- triclinic TeS (P1, no. 1): r2SCAN + SOC (remark: The undoped crystal's own electrons and holes change the coefficient by 10 μV/K or more up to 10¹⁸ per cm³ at 900 K, and the second set's often at heavier doping and lower temperature too. Those values hang on the gap, and on giving electrons and holes the same relaxation time. r2SCAN usually makes a gap too narrow. HSE06 gives these bands a gap of 1.33 eV) thermopower of the undoped material at 600 K assuming DOS-proportional scattering -53 μV K⁻¹, thermopower of the undoped material at 900 K assuming DOS-proportional scattering -54 μV K⁻¹